TaVGe (space group No. 156) | DFT-r2SCAN | resistivity times mean free path, ρλ (along c) 18.49 10⁻¹⁶ Ω m²
β-CoAl, +1% uniaxial strain along [001] | DFT-PBEsol | resistivity times mean free path, ρλ (along c) 15.10 10⁻¹⁶ Ω m² | energy relative to the unstrained cell 0.876 meV/atom | uniaxial stress, positive in tension 2.246 GPa
TiTaRhAl (space group No. 99) | DFT-r2SCAN (remark: doubtful) | resistivity times mean free path, ρλ (along c) 22.23 10⁻¹⁶ Ω m²
ordered Hf0.5Zr0.5C (space group No. 166) | DFT-r2SCAN | resistivity times mean free path, ρλ (along c) 28.97 10⁻¹⁶ Ω m²
NbSiAs (space group No. 129), +1% biaxial strain in the (001) plane | DFT-PBEsol (remark: doubtful) | resistivity times mean free path, ρλ (along c) 50.50 10⁻¹⁶ Ω m²
rocksalt ScAs, +2.4% biaxial strain in the (001) plane | DFT-PBE | resistivity times mean free path, ρλ (along c) 38.72 10⁻¹⁶ Ω m² | energy relative to the unstrained cell 14.74 meV/atom | mean in-plane stress, positive in tension 4.470 GPa
cubic ReO3 (space group No. 221), -2% biaxial strain in the (111) plane | DFT-r2SCAN | resistivity times mean free path, ρλ (along c) 12.46 10⁻¹⁶ Ω m² | energy relative to the unstrained cell 10.79 meV/atom | mean in-plane stress, positive in tension -6.637 GPa
rutile IrO2, at 4.5 GPa | DFT-r2SCAN | resistivity times mean free path, ρλ (along c) 15.89 10⁻¹⁶ Ω m²
HfNbTiN3 (space group No. 107) | DFT-r2SCAN | resistivity times mean free path, ρλ (along c) 87.73 10⁻¹⁶ Ω m²
rutile-type RuO2 | DFT-r2SCAN | resistivity times mean free path, ρλ (along c) 14.49 10⁻¹⁶ Ω m²
rock-salt HfC (space group Fm-3m), +3% uniaxial strain along [001] | DFT-PBE | resistivity times mean free path, ρλ (along c) 26.73 10⁻¹⁶ Ω m² | energy relative to the unstrained cell 14.66 meV/atom | uniaxial stress, positive in tension 12.03 GPa
LaRh2B2C (space group No. 139), on the lattice of LaNi2B2C | DFT-r2SCAN | resistivity times mean free path, ρλ (along c) 14.82 10⁻¹⁶ Ω m²
Ti2TaRu3 (space group P4/mmm) | DFT-r2SCAN | resistivity times mean free path, ρλ (along c) 20.38 10⁻¹⁶ Ω m² | Poisson's ratio (Hill average) 0.303 | longitudinal speed of sound in a polycrystal 5.973 km/s | transverse speed of sound in a polycrystal 3.177 km/s | elastic Debye temperature 430.2 K
Mg2Ge (space group No. 140) | DFT-PBEsol | resistivity times mean free path, ρλ (along c) 7.074 10⁻¹⁶ Ω m²
P-Ti3AlC, -0.75% biaxial strain in the (001) plane | DFT-PBEsol | resistivity times mean free path, ρλ (along c) 15.07 10⁻¹⁶ Ω m² | energy relative to the unstrained cell 1.964 meV/atom | mean in-plane stress, positive in tension -3.024 GPa
LaLiSi (space group No. 194) | DFT-PBEsol | resistivity times mean free path, ρλ (along c) 72.12 10⁻¹⁶ Ω m² | Poisson's ratio (Hill average) 0.207 | longitudinal speed of sound in a polycrystal 5.179 km/s | transverse speed of sound in a polycrystal 3.148 km/s | elastic Debye temperature 367.4 K